compound, space group, system, method, electron affinity [eV]
ordered Hf0.5Zr0.5Se2, I-4m2, "(1 0 0) surface plane, 10.5 Å film", GGA-PBE, 5.22